Simulation summary

Formula & Space group & Case & Method & WF [eV] \\
\hline
Pd3Ga7 & Im-3m & (100) surface, ending in PdGa4 over 2 Ga & r2SCAN & 4.1 \\
rhombohedral Li(O$_2$)$_4$(02$\bar{2}$1) surface & R$\bar{3}$m, No. 166 & outermost layer O (out of 4 O), subsurface O (out of 4 O) and Li & r2SCAN & 4.8 \\
tetragonal intermetallic MgMnRh$_4$Ga$_2$(101) surface & P4/mmm, No. 123 & outermost layer half a plane of Rh, subsurface MgMn & r2SCAN & 4.1 \\
B1 yttrium monoselenide(110) surface & - & outermost layer YSe, subsurface YSe & r2SCAN & 2.8 \\
orthorhombic zirconium tantalum carbide (ZrTa$_2$C$_3$) & Immm, No. 71 & (010) facet, outermost layer ZrTa$_2$C$_3$, subsurface ZrTa$_2$C$_3$ & r2SCAN & 3.3 \\
orthorhombic thulium barium copper oxide(011) surface & - & outermost layer Ba, subsurface Cu & r2SCAN & 2.9 \\
Co8Pd & I4/mmm & (100) surface, ending in Co2Pd over Co & r2SCAN & 4.5 \\
orthorhombic ordered TiGe$_{1.5}$Si$_{0.5}$(001) surface & C222$_1$, No. 20 & outermost layer TiGe$_2$, subsurface TiGeSi & r2SCAN & 3.9 \\
triclinic strontium ruthenium oxide (Sr$_2$Ru$_7$O$_{18}$) & P$\bar{1}$, No. 2 & (001) facet, outermost layer O, subsurface Ru & r2SCAN & 5.6 \\
cubic Laves phase GdMg$_2$(100) surface & - & outermost layer half a plane of Mg, subsurface Gd & r2SCAN & 3.4 \\
orthorhombic ordered Ba$_{0.5}$Sr$_{0.5}$Ag(001) surface & Amm2, No. 38 & outermost layer Ba, subsurface Ag & r2SCAN & 2.2 \\
orthorhombic molybdenum manganese arsenide (MoMnAs$_2$) & Pmn2$_1$, No. 31 & (001) facet, outermost layer half a plane of As, subsurface Mo & r2SCAN & 4.4 \\
Heusler Co$_2$HfGa(100) surface & - & outermost layer 2 Co, subsurface HfGa & r2SCAN & 4.3 \\
tetragonal UAsP(001) surface & P4/nmm, No. 129 & outermost layer half a plane of As, subsurface U & r2SCAN & 4.5 \\
orthorhombic intermetallic TbNiAl$_2$(010) surface & Cmcm, No. 63 & outermost layer Tb, subsurface 2 Al & r2SCAN & 2.6 \\
cubic scandium aluminum oxide (Sc$_6$Al$_2$O) & Fm$\bar{3}$m, No. 225 & (111) facet, outermost layer O, subsurface Sc$_3$Al & r2SCAN & 3.8 \\
monoclinic intermetallic Ca$_2$Ag$_3$Au(20$\bar{1}$) surface & Cm, No. 8 & outermost layer Au, subsurface CaAg & r2SCAN & 3.6 \\
BaCaAu2In2 & P-3m1 & (10-11) surface, ending in Au over In & r2SCAN & 3.5 \\
Fe3Co & Immm & (101) surface, ending in Co over Fe & r2SCAN & 4.1 \\
Heusler Ni$_2$NbSn(111) surface & - & outermost layer half a plane of Sn, subsurface Ni & r2SCAN & 4.8 \\
cubic intermetallic Li$_2$Ca(100) surface & Fd$\bar{3}$m, No. 227 & outermost layer half a plane of Li, subsurface Ca & r2SCAN & 2.9 \\
orthorhombic yttrium nickel germanide (YNiGe$_3$) & Cmmm, No. 65 & (010) facet, outermost layer 2 Ge, subsurface Ni & r2SCAN & 5.3 \\
orthorhombic titanium nickel phosphide (TiNiP) & Pnma, No. 62 & (100) facet, outermost layer Ti, subsurface Ni & r2SCAN & 3.0 \\
tetragonal intermetallic Sc$_2$CuAu$_3$(110) surface & P4mm, No. 99 & outermost layer Sc$_2$CuAu$_3$, subsurface Sc$_2$CuAu$_3$ & r2SCAN & 4.2 \\